{"formula": "SrAgGa2Si", "sg": "Imm2", "xc": "DFT (r2SCAN)", "colour CIELAB (L*)": 78, "colour CIELAB (a*)": -4, "colour CIELAB (b*)": -4, "colour CIELAB (C*)": 6}